Simulation summary

Compound  Case  Functional  Remark  ¹⁷O NMR quadrupolar coupling parameter C_Q [MHz]
InGaZnO₄ (amorphous, low density, 5.24 g/cm³)  O atom (bonded to 1 In and 2 Ga; to 1 In, 2 Ga and 1 Zn without the defect; 3.97 Å from the defect) at an O vacancy holding one H (charge +1; as H on metal; the missing O was bonded to 2 In and 2 Zn; nearest metals In at 2.0 Å, Zn at 2.2 Å, In at 2.2 Å, Zn at 2.3 Å and Ga at 3.4 Å)  HSE06 on r²SCAN geometries  such values missed their lab check; a learned potential made the glass; the sign means little, as η is near 1  4.62